Computed values

[DFT (PBE)] tungsten molybdenum sulfide WMoS4 [Pmmn], isolated sheet, 2-layer stack (remark: doubtful): electron effective mass = 0.82 m0
[DFT (PBE)] Cr2ICl2Br3, sheet (remark: doubtful): electron effective mass = 4.38 m0
[r2SCAN meta-GGA] Ba2Hf4O12PbSr [I4/mmm] (remark: doubtful): electron effective mass = 0.54 m0
[DFT (PBEsol)] Cu2InAlO4 [P-3m1]: electron effective mass = 0.53 m0
[PBE+D3(BJ)] SSeSn [Pmn21], isolated sheet, 2-layer stack (remark: doubtful): electron effective mass = 0.34 m0
[r2SCAN meta-GGA] In3GaSbP3 [R3m]: electron effective mass = 0.05 m0
[DFT (PBE)] aluminum indium oxide AlInO3 [C2/m]: electron effective mass = 0.29 m0
[r2SCAN meta-GGA] GeO8Si3 [P2]: electron effective mass = 0.44 m0
[DFT (PBEsol)] BiGaO3 [R32]: electron effective mass = 0.45 m0
[LDA (VWN)] WMoS2Se2 [Cm], sheet, 1 layer: electron effective mass = 0.43 m0
[PBE+D3(BJ)] SSe7W4 [R3m]: electron effective mass = 0.49 m0
[DFT (PBEsol)] yttrium scandium aluminum oxide Y2ScAlO6 [R3] (remark: doubtful): electron effective mass = 1.64 m0
[PBE+D3(BJ)] InGaSe2 [P63mc], sheet, 4 layers: electron effective mass = 0.14 m0
[r2SCAN meta-GGA] Al2As4GaIn2Sb [Cm]: electron effective mass = 0.06 m0
[PBE+D3(BJ)] Sb2SeSI2 [Pmc21]: electron effective mass = 0.33 m0
[rev-vdW-DF2] BiSbSnTe4 [R3m] (remark: doubtful: the gap is so narrow that the bands may be inverted): electron effective mass = 0.10 m0